Computed values

[N12] Cs2TiI6 (space group Fm-3m) (remark: doubtful): static dielectric constant = 10.8